aluminium orthophosphate (space group P2₁) by r2SCAN, of the electrons alone, at long wavelengths → refractive index 1.447, birefringence 0.003; vs experiment: AlPO4 (berlinite, P3121): refractive index = 1.524 (mean of ordinary and extraordinary indices, wavelength not clearly stated)